First-principles data

| formula | space group | system | theory | result |
|---|---|---|---|---|
| ordered Zr0.5Ti0.5N | #99 | zirconium-site molybdenum (site 4 of 4), 25% Mo-doped | r2SCAN | density of states within about 0.4 eV of the Fermi energy 0.484 states/eV per atom |
| Sc4RhPt2Zn(10-10) surface | #166 | 5.3 Å thick | PBEsol | specific surface energy 1.60 J/m^2 |
| YAu2(001) surface | #139 | 8.9 Å thick | PET-MAD-S 1.6 (machine-learned potential) | specific surface energy 1.25 J/m^2 |
| Y2CoNiB2N2 | #115 | neutral cobalt-on-nickel antisite, simulation box of 32 atoms | HSE06 | density of states within about 0.4 eV of the Fermi energy 0.228 states/eV per atom |